{"compound": "ZrTiSr2O6", "space_group": "P4/mmm, no. 123", "method": "DFT-PBE", "E_form [eV per atom]": -3.2}
{"compound": "AlYN2", "space_group": "P3m1, no. 156", "method": "DFT-PBE", "atomic volume [A^3/atom]": 14}
{"compound": "TiSSe", "space_group": "P3m1", "method": "rev-vdW-DF2", "elastic constant C13 [GPa]": 12.17, "elastic constant C33 [GPa]": 42.35, "elastic constant C44 [GPa]": 14.00}
{"compound": "AlAgKF5", "space_group": "Pmmm, no. 47", "method": "DFT-PBEsol", "remark": "doubtful", "hole effective mass (harmonic mean over directions) [m_0]": 4.845}
{"compound": "Rb2MnF4", "space_group": "I4/mmm", "system": "+1.5% biaxial strain in the (001) plane", "method": "DFT-PBEsol", "highest spin moment of any atom [μ_B]": 4.491, "E(ε) − E(0) [meV per atom]": 1.311, "average of the two in-plane principal stresses (tension taken as positive) [GPa]": 1.072}
{"compound": "WGeSi", "space_group": "Cmmm", "method": "DFT-r2SCAN", "DOS within ~0.2 eV of E_F [states/eV per atom]": 0.142}
{"compound": "Ir3ZnN", "space_group": "Pm-3m", "method": "DFT-PBE", "a [Å]": 4.079, "volumetric mass density [g/cm³]": 16.05, "avg. NN distance r_NN [Å]": 2.208}
{"compound": "AlGaAsSb", "space_group": "P3m1, no. 156", "method": "PET-MAD-S 1.6 (machine-learned potential)", "atomic volume [A^3/atom]": 26}